{"formula": "Sc3In2AlN6", "sg": "Amm2", "case": "Pb_In defect (site 2 of 2), 8.33% Pb", "xc": "r2SCAN meta-GGA", "calculated widest gap in the density of states around E_F [eV]": 1.355, "calculated E_gap (HOMO-LUMO) [eV]": 0.000}
{"formula": "Hf4RuRh", "sg": "P4/mmm", "xc": "r2SCAN meta-GGA", "mean atomic volume [Å³/atom]": 18.4}